Simulation summary

CuAu-ordered copper indium sulfide, -1% biaxial strain in the (001) plane; DFT (LDA); energy relative to the unstrained structure: 1.101 meV per atom; half-trace of the in-plane stress tensor (compression negative): -0.872 GPa
antifluorite lithium oxide, +4.5% shear strain between [001] and [110]; DFT (r2SCAN); energy relative to the unstrained structure: 3.203 meV per atom; shear stress σs: 2.857 GPa
rhombohedral TaLi7O6 (R3), +2.4% biaxial strain in the (0001) plane; DFT (r2SCAN); energy relative to the unstrained structure: 5.849 meV per atom; half-trace of the in-plane stress tensor (compression negative): 4.100 GPa
trigonal Cd2ZnSe3 (P3m1), -1% uniaxial strain along [0001]; Stillinger-Weber (force field); energy relative to the unstrained structure: 0.670 meV per atom; uniaxial stress (tension positive): -0.830 GPa